First-principles data

Task: estimate the r2SCAN+rVV10 with HSE06 band edges result for gallium-site platinum (Pt_Ga) in GaAlSb2 (gallium aluminum antimonide) (P-4m2, no. 115) (an ordered alloy) (remark: spin-orbit coupling matters here, and is left out; less sure for a partly filled d or f shell; a charge may not be stable).
Answer: transition level ε(-2/-1) measured from the VBM 0.99 eV and transition level ε(-2/-1) measured down from the CBM 0.10 eV

Task: estimate the DD-r2SCAN result for a vacancy of O in theta-Al2O3 (C2/m) (on the O site with 3 Al neighbours at a mean 1.79 Å, net spin 1 μB at charge +1 and 0 μB at charge 0, in a metastable form at charge +1) (remark: one charge is never the lowest (negative U)).
Answer: transition level ε(0/+1) measured from the VBM 4.01 eV and donor ionization energy (0/+1) 4.64 eV

Q: What does DD-r2SCAN give for a gallium vacancy (V_Ga) in GaSb (gallium antimonide) (in its lowest form at each charge) (remark: the spin is unsure; not checked against measurements)?
A: The transition level ε(-2/-1) measured from the VBM is 0.25 eV, the linear pressure coefficient of ε(-1/-2) − E_VBM is 3 meV/GPa and the pressure coefficient of the (-1/-2) transition level relative to the conduction band, as depth below the CBM is 142 meV/GPa.

Task: estimate the DD-r2SCAN result for germanium-site magnesium (Mg_Ge) in alpha-quartz GeO2 (net spin 0 μB at charge 0 and 1 μB at charge -1, in a metastable form at charge 0) (remark: it has rearranged away from the named sites).
Answer: acceptor ionization energy (-1/0) 2.85 eV and transition level ε(-1/0) measured down from the CBM 4.97 eV

Q: What does DD-r2SCAN give for tin-site technetium (Tc_Sn) in tetragonal rutile SnO2 (in its lowest form at each charge) (remark: not checked against measurements)?
A: The transition level ε(+1/+2) measured from the VBM is 1.14 eV, the linear pressure coefficient of ε(+2/+1) − E_VBM is 4 meV/GPa and the pressure coefficient of the (+2/+1) transition level relative to the conduction band, as depth below the CBM is 49 meV/GPa.

Task: estimate the HSE06 on r2SCAN geometries result for a single interstitial Ni atom in a-Zn2SiO4 (mean over cells' lowest sites) (remark: not checked against measurements; a learned potential made the glass; charge or spin leaves the guest in some cells; an electronic state is unsure).
Answer: transition level ε(0/+1) measured from the VBM 3.60 eV and acceptor ionization energy (-1/0) 3.67 eV

Task: estimate the r2SCAN with HSE06 band edges result for interstitial palladium (Pd_i) in InAl7N8 (indium aluminum nitride) (Cm, no. 8) (an ordered alloy) (remark: a lower state may be missing; less sure for a partly filled d or f shell; the host's gap may be too narrow).
Answer: transition level ε(0/+1) measured from the VBM 1.67 eV and donor ionization energy (0/+1) 2.86 eV

Task: estimate the r2SCAN with HSE06 band edges result for interstitial Ag in Zn4SeS3 (P-43m) (an ordered alloy) (remark: a lower state may be missing; less sure for a partly filled d or f shell; the host's gap may be too narrow).
Answer: transition level ε(-1/+1) measured from the VBM 2.87 eV and transition level ε(-1/+1) measured down from the CBM 0.17 eV

Task: estimate the r2SCAN meta-GGA result for a-Ga-Zn-O (Ga:Zn = 1:2) containing an O_i defect (at a site where it rests at charge 0 as a peroxide ion, with O bonded to Ga at 1.89 Å, Zn at 1.98 Å, and O bonded to Zn at 1.96 Å, Zn at 1.98 Å) (remark: a learned potential made the glass; not checked against measurements, and a related check on crystals missed; one site in one model; includes a lasting rearrangement of the glass).
Answer: transition level ε(-2/0) measured from the VBM 0.38 eV

Task: estimate the DD-r2SCAN result for C on O's site next to Ga on Zr's site in monoclinic ZrO2 (P21/c) (in its lowest form at each charge) (remark: not checked against measurements).
Answer: transition level ε(+1/+2) measured from the VBM 3.61 eV, linear pressure coefficient of ε(+2/+1) − E_VBM -8 meV/GPa and pressure coefficient of the (+2/+1) transition level relative to the conduction band, as depth below the CBM 10 meV/GPa

Q: What does DD-r2SCAN give for Hf on Si's site next to a vacancy of N in beta-Si3N4 (P63/m) (on the N site with 3 Si neighbours at a mean 1.73 Å, net spin 0 μB at charge +3 and 1 μB at charge +2, in a metastable form at charge +2) (remark: one charge is never the lowest (negative U))?
A: The transition level ε(+2/+3) measured from the VBM is 0.82 eV and the transition level ε(+2/+3) measured down from the CBM is 6.14 eV.

Q: What does HSE06 hybrid DFT give for gallium-site nickel (Ni_Ga) in GaAs (gallium arsenide) (in its lowest form at each charge)?
A: The transition level ε(-2/-1) measured from the VBM is 1.26 eV, the linear pressure coefficient of ε(-1/-2) − E_VBM is 1 meV/GPa and the pressure coefficient of the (-1/-2) transition level relative to the conduction band, as depth below the CBM is 116 meV/GPa.
Experimentally, GaAs (F-43m) has a defect level above the valence band of 0.2 eV (for Ni, acceptor, Ni2+/Ni3+ level, Ga site, Hall effect and photoionization).

Task: estimate the DD-RSH-CAM result for interstitial tungsten (W_i) in rhombohedral Sb2Te3 (remark: an unsure finite-size correction; a lower state may be missing; spin-orbit coupling matters here, and is left out; less sure for a partly filled d or f shell; a charge may not be stable; this method missed its lab check).
Answer: transition level ε(0/+2) measured from the VBM 0.07 eV and transition level ε(0/+2) measured down from the CBM 0.21 eV

Task: estimate the DD-RSH-CAM result for Si on Bi's site in rhombohedral Bi2Te3 (R-3m) (remark: spin-orbit coupling matters here, and is left out; this method missed its lab check).
Answer: transition level ε(-1/+1) measured from the VBM 0.22 eV and transition level ε(-1/+1) measured down from the CBM 0.48 eV

Task: estimate the HSE06 + a hydrogenic model with r2SCAN's band mass result for indium-site gold (Au_In) in InN (indium nitride) (remark: an unsure finite-size correction; spin-orbit coupling matters here, and is left out; less sure for a partly filled d or f shell; this method missed its lab check).
Answer: transition level ε(+1/+2) measured from the VBM 0.66 eV, transition level ε(+1/+2) measured down from the CBM 0.02 eV, transition level ε(0/+1) measured from the VBM 0.68 eV and donor ionization energy (0/+1) 0.00 eV

Q: What does dielectric-dependent range-separated hybrid r2SCAN give for an adatom of O on free-standing monolayer SnO (remark: the adatom has sunk in, nearly as a split interstitial; one charge is never the lowest in HSE06 (negative U); such values missed their lab check)?
A: The acceptor ionization energy (-1/0) is 3.61 eV, the transition level ε(-1/0) measured down from the CBM is 2.01 eV and the Fermi-level position of the 0/-1 charge-state transition, with the vacuum level as zero is -3.44 eV.

Task: estimate the DD-RSH-CAM result for interstitial oxygen (O_i) in Al8SbAs7 (F-43m, no. 216) (an ordered alloy) (remark: a lower state may be missing; may be too deep; a less sure level; this method missed its lab check).
Answer: transition level ε(0/+1) measured from the VBM 0.18 eV, donor ionization energy (0/+1) 1.60 eV, acceptor ionization energy (-1/0) 0.48 eV and transition level ε(-1/0) measured down from the CBM 1.30 eV

Q: What does DD-RSH-CAM give for zirconium-site platinum (Pt_Zr) in HfZrO4 (hafnium zirconium oxide) (Cmmm, no. 65) (remark: spin-orbit coupling matters here, and is left out; less sure for a partly filled d or f shell)?
A: The transition level ε(0/+2) measured from the VBM is 1.35 eV, the transition level ε(0/+2) measured down from the CBM is 5.17 eV, the transition level ε(-4/-2) measured from the VBM is 4.91 eV and the transition level ε(-4/-2) measured down from the CBM is 1.61 eV.

Q: What does G₀W₀@r2SCAN + r2SCAN+rVV10 relaxation energies give for interstitial cobalt (Co_i) in 2H-MoSe2 (remark: a lower state may be missing; less sure for a partly filled d or f shell; a charge may not be stable; not converged with the cell's size; not checked against measurements)?
A: The acceptor ionization energy (-1/0) is 0.82 eV.

Task: estimate the r2SCAN+rVV10 with spin–orbit coupling result for Pd adatom on a freestanding 1T-phase SnSe2 monolayer (remark: the adatom has sunk in, nearly as a split interstitial; such values missed their lab check).
Answer: transition level ε(0/+1) measured from the VBM 0.22 eV, donor ionization energy (0/+1) 0.86 eV and Fermi-level position of the +1/0 charge-state transition, with the vacuum level as zero -6.07 eV

Q: What does DD-r2SCAN give for an arsenic vacancy (V_As) in AlAs (aluminum arsenide) (net spin 0 μB at charge +3 and 1 μB at charge +2) (remark: one charge is never the lowest (negative U))?
A: The transition level ε(+2/+3) measured from the VBM is 0.48 eV and the transition level ε(+2/+3) measured down from the CBM is 1.87 eV.

Q: What does PBEsol on r2SCAN geometries give for a single interstitial Zr atom in a-HfO2 (mean over cells' lowest sites) (remark: not checked against measurements; a learned potential made the glass; charge or spin leaves the guest in some cells; this method may prefer other sites; a charge between them is left out, as it didn't stay on the guest)?
A: The transition level ε(+1/+3) measured from the VBM is 3.02 eV.

Q: What does DD-r2SCAN give for the hydrogen–titanium complex (H_i–Ti_Al) in AlN (aluminum nitride) (net spin 1 μB at charge +1 and 0 μB at charge 0, in a metastable form at charge 0) (remark: one charge is never the lowest (negative U); a lower electronic state was found)?
A: The transition level ε(0/+1) measured from the VBM is 5.54 eV and the donor ionization energy (0/+1) is 1.11 eV.

Q: What does r2SCAN with HSE06 band edges + a polaron self-interaction correction give for substitutional K on the Zn site in MgZn$_{7}$Se$_{8}$ (No. 216) (an ordered alloy, on the 4b site with 4 Se neighbours at a mean 2.47 Å) (remark: may be too deep; the host's gap may be too narrow; this method missed its lab check)?
A: The acceptor ionization energy (-1/0) is 0.78 eV and the transition level ε(-1/0) measured down from the CBM is 1.72 eV.

Q: What does r2SCAN with HSE06 band edges give for phosphorus-site chlorine (Cl_P) in InAlP2 (indium aluminum phosphide) (P-4m2, no. 115)?
A: The transition level ε(0/+2) measured from the VBM is 1.26 eV and the transition level ε(0/+2) measured down from the CBM is 1.00 eV.

Task: estimate the PBEsol on r2SCAN geometries result for a single interstitial Ru atom in a-MgAl2O4 (mean over cells' lowest sites) (remark: not checked against measurements; a learned potential made the glass).
Answer: transition level ε(+3/+4) measured from the VBM 0.32 eV, transition level ε(+2/+3) measured from the VBM 0.89 eV, transition level ε(0/+2) measured from the VBM 1.82 eV and acceptor ionization energy (-1/0) 3.33 eV

Task: estimate the PBEsol on r2SCAN geometries result for an extra Be atom in organosilicate glass (SiCOH) with CH2 as a quarter of its bridges (mean over cells' lowest sites) (remark: not checked against measurements; the glass is a bond-switching model).
Answer: transition level ε(0/+2) measured from the VBM 2.00 eV

Task: estimate the r2SCAN with HSE06 band edges result for interstitial iron (Fe_i) in Ta3N5 (tantalum nitride) (Cmcm, no. 63) (remark: a lower state may be missing; less sure for a partly filled d or f shell).
Answer: transition level ε(+1/+2) measured from the VBM 1.48 eV, transition level ε(+1/+2) measured down from the CBM 0.79 eV, transition level ε(0/+1) measured from the VBM 2.07 eV and donor ionization energy (0/+1) 0.20 eV

Task: estimate the r2SCAN meta-GGA result for the zinc–lithium complex (Zn_Ga–Li_Ga) in monoclinic Ga2O3 (in its lowest form at each charge) (remark: not checked against measurements).
Answer: acceptor ionization energy (-1/0) 0.91 eV, linear pressure coefficient of ε(0/-1) − E_VBM -3 meV/GPa and pressure coefficient of the (0/-1) transition level relative to the conduction band, as depth below the CBM 48 meV/GPa

Q: What does HSE06 hybrid DFT give for interstitial silicon (Si_i) in CuAu-ordered GaAlAs2 (an ordered alloy) (remark: a lower state may be missing; a charge may not be stable; this method missed its lab check)?
A: The transition level ε(-2/0) measured from the VBM is 1.74 eV and the transition level ε(-2/0) measured down from the CBM is 0.11 eV.

Q: What does DD-RSH-CAM give for germanium-site gallium (Ga_Ge) in Ge4SeS3 (P-1, no. 2) (an ordered alloy, on the 2i site with 3 S neighbours at a mean 2.44 Å) (remark: a charge may not be stable; this method missed its lab check)?
A: The transition level ε(0/+1) measured from the VBM is 0.37 eV, the donor ionization energy (0/+1) is 1.20 eV, the acceptor ionization energy (-1/0) is 0.57 eV and the transition level ε(-1/0) measured down from the CBM is 1.00 eV.

Q: What does r2SCAN meta-GGA give for the fluorine–hafnium complex (F_i–Hf_Si) in α-quartz SiO2 (P3_221, no. 154) (net spin 0 μB at charge +1 and 1 μB at charge 0, in a metastable form at charge +1) (remark: the same atoms are lower as another defect; one charge would lose its carrier to a band; this method missed its lab check)?
A: The transition level ε(0/+1) measured from the VBM is -0.65 eV and the donor ionization energy (0/+1) is 7.26 eV.